Crystal  Space group  Functional  Energy spacing of the two uppermost valence bands [eV]
NaLuSiO4  Pnma  DFT (r2SCAN)  0.00
Cs2ScInBr6  R-3  r2SCAN+rVV10  1.43
LaPtI  P-3m1  r2SCAN+rVV10  0.89
TlAgTiBr6  P312  r2SCAN+rVV10  0.34
Ba2AgCuSe2F2  P-4m2  DFT (r2SCAN)  0.00
K2BaCaCl6  P21/c  r2SCAN+rVV10  0.00
KN5  Pnma  DFT (r2SCAN)  0.00
RaHgF4  C2/c  DFT (r2SCAN)  0.10
NaGeAsO5  C2/c  DFT (r2SCAN)  0.21
Ag3TaO4  C2/c  DFT (r2SCAN)  0.14
NaScCl4  Pbcn  r2SCAN+rVV10  0.00
BaMg3TiN4  Cm  DFT (r2SCAN)  0.10
C16H10N4O2  P-1  r2SCAN+rVV10  0.01
Tm2Ti2O7  Fd-3m  DFT (r2SCAN)  0.00
spinel CdGa2O4  Fd-3m  DFT (r2SCAN)  0.00
Sr2PaP3  C2/m  r2SCAN+rVV10  0.00
CsPbScCl6  P312  r2SCAN+rVV10  0.69
Cs2PbHg2Te4  C2/m  r2SCAN+rVV10  0.36
Rb3Nd2YO6  C2/m  DFT (r2SCAN)  0.00
PbTa4O11  R32  DFT (r2SCAN)  0.00
K2AgZnCl5  Cmc21  r2SCAN+rVV10  0.00
cadmium germanium nitride (CdGeN2)  I-42d  DFT (r2SCAN)  0.22
CsK2ZnH5  I4/mcm  DFT (r2SCAN)  0.92
Rb2KCd2Cl7  I4/mmm  r2SCAN+rVV10  0.02
C9H10Cl2N2  P-1  r2SCAN+rVV10  0.23
Rb2NbO3F  I4mm  DFT (r2SCAN)  0.74
C15H14O2S  P-1  r2SCAN+rVV10  0.18
C18H28N4O8  P-1  r2SCAN+rVV10  0.00
C9H8N4  P42/n  r2SCAN+rVV10  0.00
Y2OTe2  C2/m  r2SCAN+rVV10  0.01
Rb2PtPo2  Immm  r2SCAN+rVV10  0.00
Rb4OBr2  I4/mmm  r2SCAN+rVV10  0.00